DFT results

With r2SCAN meta-GGA, we obtain for a gold interstitial in cubic La2O3 (Ia-3, #206) a QTAIM charge of the Au atom with the defect in the +3 charge state of 0.95 e and a QTAIM charge of the Au atom with the defect in the +1 charge state of 0.22 e.